Computed values

crystalline InGaZnO4 (R3m) at a substitutional B doping level of 1.4×10²¹/cm³ (In-site fraction 11.1%), crystalline, separate Ga and Zn layers, periodic dopants (q = 0, site sym. m), undoped r2SCAN cell, w/o SOC; LAK on r²SCAN geometries (remark: not checked against measurements; another form is close in energy, and other methods may prefer it); number of mobile carriers per dopant in the bands of the host 0.00